HSE06 on r2SCAN geometries run on silicon carbide (P63mc), (5,2) stacking fault on (0001), 4H stacking, Zhdanov indices ordered towards the Si-face side (remark: not checked against measurements) finished: fault energy per unit area = 6.8 mJ/m²
r²SCAN run on amorphous In-Zn oxide (In:Zn = 5:1), In atom (bonded to 6 O at 2.05 to 2.59 Å), defect-free, quenched sample 1 (remark: such values missed their lab check, which had only other elements; a learned potential made the glass) finished: ¹¹⁵In NQCC (C_Q) = 251 MHz, electric-field-gradient (EFG) asymmetry η = 0.68
r²SCAN run on osmium (P63/mmc), suspended 0.48 nm diameter [10-10]-oriented nanowire, 6 atoms/cell finished: broken-bond fraction of the ideal bulk-truncated structure (bulk bonds ≤ 3.21 Å) = 53 %, share of atoms with fewer nearest neighbours than in the bulk (ideal cut) = 100 %
r2SCAN+rVV10 run on one Zr atom on free-standing monolayer 1H-MoS2 with Nb in place of one Mo, where it lands (remark: this method missed its lab check) finished: out-of-plane distance from the center plane of the sheet = 3.26 angstrom
HSE06-D3(BJ)//r2SCAN+rVV10 run on non-crystalline Si3N4 with surface concentrations [NH2] = 4.3 nm⁻² and [NH] = 4.3 nm⁻², etch step (*N)3Si(NH2) + H2O(g) → (*N)3Si(OH) + NH3(g) (H2O replacing NH2), four-coordinate Si site, Si-N = 1.72/1.75/1.77/1.77 Å in the initial state, 1.72 Å bond dissociates, 1.16 nm² periodic cell (remark: not checked against measurements; one patch of a glass that a learned potential made; one site of one small amorphous model; the surface is metastable, as it has a lower form) finished: binding energy of the reactant to the surface (negative if bound) = -0.71 eV
ωB97M-V//ωB97X-D3(BJ) run on reaction InCl(NH2)(g) → InCl(g) + NH2(g) (remark: not checked against measurements) finished: 0 K bond dissociation energy = 0.93 eV
LAK on r2SCAN geometries run on In-Ga-Zn oxide (amorphous, 2:1:1 metal atomic ratio), O atom (bonded to 1 In, 1 Ga and 2 Zn; 2.70 Å from the defect) at interstitial H (charge -1; as a hydroxyl; nearest metals Ga at 2.3 Å, Ga at 2.4 Å, Zn at 2.6 Å, Zn at 2.6 Å and Zn at 2.6 Å) (remark: such values missed their lab check; a learned potential made the glass; it may ionize in a larger cell; metals trap two of the electrons, and in HSE06 such forms are almost never as stable as charge +1; the sign means little, as η is near 1) finished: C_Q (e²qQ/h) of ¹⁷O = 3.57 MHz
GGA-PBEsol run on diffusion of the Si self-interstitial along the (111) twin boundary in MnP-type NiSi (remark: not checked against measurements) finished: migration barrier along [1-10] = 1.68 eV, Ea for in-plane migration perpendicular to [1-10] = 1.77 eV
CCSD(T)//ωB97X-D3(BJ) run on the gas-phase dissociation AlH(NCO) → Al(NCO) + H (remark: not checked against measurements) finished: 0 K bond dissociation energy = 1.55 eV
r2SCAN+rVV10 run on polar orthorhombic (Pca21) Hf0.5Zr0.5O2 with Lu on 12.5% of the cation sites and compensating vacancies on 3.12% of the O sites, stress-free, one quasi-random Hf14Zr14Lu4O62 cell, uniform polarization reversal through the tetragonal structure finished: V/N_cation at the transition state = 33.80 Å³, theoretical Eg (at the transition state) = 4.23 eV
r2SCAN+rVV10 run on initially bare Ir(111), after adsorbing 15.7 H per nm², 0.76 nm² cell finished: number of back bonds broken in the simulation cell = 0.0
LAK on r2SCAN geometries run on amorphous In-Ga-Zn oxide (In:Ga:Zn = 1:3:2), Ga atom (bonded to 4 O; to 5 O without the defect; 2.20 Å from the defect) at an O vacancy holding one H (charge -1; as H on metal; the missing O was bonded to 3 Ga and 1 Zn; nearest metals Ga at 2.0 Å, Ga at 2.2 Å, Ga at 2.4 Å, Zn at 2.4 Å and Ga at 3.0 Å) (remark: such values missed their lab check; a learned potential made the glass; it may ionize in a larger cell; metals trap two of the electrons, and in HSE06 such forms are almost never as stable as charge +1; includes a lasting rearrangement of the glass) finished: ⁷¹Ga C_Q = 15.2 MHz
r2SCAN+rVV10 run on ZrO2 (Pca2₁) doped with Ge at 6.25% of the cation sublattice, (111) thin film under +2% biaxial strain, one quasirandom Zr30Ge2O64 supercell (remark: the polar phase is strongly distorted) finished: mean Bader net atomic charge on germanium = 2.52 e, mean Bader net atomic charge on zirconium = 2.69 e, mean Bader net atomic charge on oxygen = -1.34 e
r²SCAN run on interstitial C at the coincidence interface of Si-terminated CoSi2(111) with N-terminated wurtzite AlN(000-1), 1.10 nm² of interface per solute atom, surface cell ratio 9:13, relative rotation 13.9°, residual AlN strain 0.7% / 0.7% (remark: this method missed its lab check; an idealized interface, with no sites tried inside the AlN; the conductor would break within itself first; includes a transfer of charge that parted faces wouldn't have) finished: solute-induced change in the work of separation per solute atom in the Rice-Wang model, solute on the AlN side after fracture (negative = embrittling) = -1.86 eV, segregation-induced change in W_sep per unit area (solute staying on the AlN fracture surface) = -0.27 J m⁻²
r2SCAN + T-matrix and Boltzmann transport run on gallium arsenide, silicon incorporated on the gallium sublattice, net charge +1 per defect, number density 1 x 10^20/cm^3, scattering by free charge carriers excluded (remark: this method missed its lab check on dopants that give free carriers) finished: mean phonon-defect scattering rate τ⁻¹ at 0.5 THz from the mass perturbation VM alone = 0.0038 ns⁻¹, mean phonon-defect scattering rate τ⁻¹ at 1 THz from the mass perturbation VM alone = 0.070 ns⁻¹, mean phonon-defect scattering rate τ⁻¹ at 1.5 THz from the mass perturbation VM alone = 0.46 ns⁻¹, mean phonon-defect scattering rate τ⁻¹ at 2 THz from the mass perturbation VM alone = 2.9 ns⁻¹, mean phonon-defect scattering rate τ⁻¹ at 3 THz from the mass perturbation VM alone = 20 ns⁻¹, mean phonon-defect scattering rate τ⁻¹ at 4 THz from the mass perturbation VM alone = 4.1 ns⁻¹
GGA-PBEsol run on Pca2₁ HfO2 with In on 3.12% and Nb on 3.12% of the cation sites, cell and ions relaxed to zero stress, single Hf30InNbO64 SQS cell, single-domain state, 1 along the long axis, 3 along P measured from the fluorite phase (remark: not checked against measurements) finished: C44 = 89 GPa, C55 = 90 GPa, C66 = 130 GPa